{"compound": "lanthanum silicide LaSi₂", "space_group": "I4₁/amd", "system": "same cell size and shape as YSi₂", "method": "DFT (r2SCAN)", "average nearest-neighbour interatomic distance [Å]": 2.575, "mean La-site bond distance (CN = 12) [Å]": 3.087}
{"compound": "Nb2SSeTe2", "space_group": "P3m1", "system": "on the lattice of Mo2SSeTe2", "method": "r2SCAN+rVV10", "average nearest-neighbour interatomic distance [Å]": 2.596, "mean Nb-site bond distance (CN = 6) [Å]": 2.642}
{"compound": "PbSi2", "space_group": "P3m1", "system": "on the lattice of SnSi2", "method": "DFT-PBEsol", "average nearest-neighbour interatomic distance [Å]": 2.426, "mean Pb-site bond distance (CN = 4) [Å]": 2.614}
{"compound": "NaAg₂GeSi", "space_group": "I4mm", "system": "same cell size and shape as SrAg₂GeSi", "method": "DFT-PBEsol", "average nearest-neighbour interatomic distance [Å]": 2.646, "mean Na-site bond distance (CN = 16) [Å]": 3.372}
{"compound": "BaAlAsPO8", "space_group": "P3m1", "system": "+5.4% shear strain between [1-100] and [0001]", "method": "DFT (r2SCAN)", "average nearest-neighbour interatomic distance [Å]": 1.723, "shortest bond length from As to its first coordination sphere [Å]": 1.660, "maximum distance from As to its first-shell neighbors [Å]": 1.676}
{"compound": "SnGeBi₄Te₈", "space_group": "Cm", "system": "uniaxially strained by +3% along [010], zero transverse strain", "method": "r2SCAN+D3(BJ)", "average nearest-neighbour interatomic distance [Å]": 3.029, "shortest bond length from Bi to its first coordination sphere [Å]": 3.045, "maximum distance from Bi to its first-shell neighbors [Å]": 3.307}
{"compound": "BaSrNH", "space_group": "P6₃mc", "system": "same cell size and shape as BaCaNH", "method": "DFT (r2SCAN)", "average nearest-neighbour interatomic distance [Å]": 2.437, "mean Sr-site bond distance (CN = 5) [Å]": 2.466}
{"compound": "vanadium cobalt germanide VCoGe", "space_group": "Pnma", "system": "-2.4% equibiaxial strain in (001), other strain components zero", "method": "DFT (r2SCAN)", "average nearest-neighbour interatomic distance [Å]": 2.335, "shortest bond length from Co to its first coordination sphere [Å]": 2.261, "maximum distance from Co to its first-shell neighbors [Å]": 2.846}
{"compound": "α-O", "space_group": "C2/m", "system": "+2% uniaxial strain along [010], other dimensions held", "method": "HSE06+D3", "remark": "doubtful: two programs disagree under rVV10", "average nearest-neighbour interatomic distance [Å]": 1.210}
{"compound": "Al5N2P2As", "space_group": "I-4m2", "system": "on the lattice of Al5N2P2Sb", "method": "DFT (r2SCAN)", "average nearest-neighbour interatomic distance [Å]": 2.169, "mean As-site bond distance (CN = 4) [Å]": 2.404}
{"compound": "palladium nickel tin antimonide Pd₃NiSn₂Sb₆", "space_group": "R-3", "system": "same cell size and shape as Pd₃AuSn₂Sb₆", "method": "DFT (r2SCAN)", "average nearest-neighbour interatomic distance [Å]": 2.675, "mean Ni-site bond distance (CN = 6) [Å]": 2.642}
{"compound": "CN₆O", "space_group": "Pnma", "system": "(001)-plane biaxial strain: +2.25%", "method": "r2SCAN+D3(BJ)", "average nearest-neighbour interatomic distance [Å]": 1.180, "shortest bond length from C to its first coordination sphere [Å]": 1.217, "maximum distance from C to its first-shell neighbors [Å]": 1.217, "perpendicular strain ε⊥ along the (001) normal [%]": -1.101}
{"compound": "Sc₆TeSe₄", "space_group": "C2/m", "system": "same cell size and shape as Sc₆TeS₄", "method": "DFT (r2SCAN)", "average nearest-neighbour interatomic distance [Å]": 2.619, "mean Se-site bond distance (CN = 6) [Å]": 2.631}
{"compound": "Nb-Ti-Mo compound NbTi₆Mo", "space_group": "P4/mmm", "system": "same cell size and shape as NbW₆Mo", "method": "DFT-PBEsol", "average nearest-neighbour interatomic distance [Å]": 2.718, "mean Ti-site bond distance (CN = 8) [Å]": 2.740}
{"compound": "Hf-Mn-Ni compound Hf₂MnNi₃", "space_group": "R-3m", "system": "noncollinear tetrahedral spin configuration", "method": "DFT-PBEsol", "average nearest-neighbour interatomic distance [Å]": 2.560}
{"compound": "RbAlP", "space_group": "C2/m", "system": "+1.6% uniaxial strain along [010], other dimensions held", "method": "hybrid DFT (HSE06)", "average nearest-neighbour interatomic distance [Å]": 2.703, "shortest bond length from Rb to its first coordination sphere [Å]": 3.194, "maximum distance from Rb to its first-shell neighbors [Å]": 4.019}